{"compound": "As_Ga near the HfO2/GaAs(110) interface", "system": "4.9 Å into the GaAs from interface 2, the lower (110) face of GaAs against HfO2, at a site bonded to 4 As", "method": "HSE06", "remark": "one site in one model; this method missed its lab check", "position of the vertical +1 → 0 level above the top of the valence band of GaAs [eV]": 0.82, "E(q = 0, geometry of q = +1) − E(q = 0, relaxed geometry) [eV]": 0.18, "position of the vertical 0 → +1 level above the top of the valence band of GaAs [eV]": 0.46, "E(q = +1, geometry of q = 0) − E(q = +1, relaxed geometry) [eV]": 0.18, "total mass-weighted displacement, +1/0 [amu^½ Å]": 2.7}